{"formula": "amorphous Si3N4 with 4.3 NH2 and 4.3 NH per nm²", "case": "reaction [C2H3O2]* + Mo(PhEt)2 → [C2H3O2]Mo(PhEt)* + PhEt (Mo(PhEt)2 = bis(ethylbenzene)molybdenum) at a full inhibitor layer of acetic acid (bound by AcOH + NH2* → C2H3O2* + NH3; 4.3 per nm²), less one molecule per cell,, 1.16 nm² cell, gas at 10 Pa", "xc": "transition-state theory on rev-vdW-DF2//r²SCAN+rVV10", "remark": "not checked against measurements; from a constrained structure, not a true saddle; its edge-sharing tetrahedra may be unusually reactive; one patch of a glass that a learned potential made; the constraint may raise the top; the slab has a lower form; with estimated vibrations", "base-10 logarithm of the per-site net rate in s⁻¹ at 150 °C, assuming no competing reactions": -16.3, "base-10 logarithm of the per-site net rate in s⁻¹ at 250 °C, assuming no competing reactions": -13.8, "base-10 logarithm of the per-site net rate in s⁻¹ at 350 °C, assuming no competing reactions": -12.1}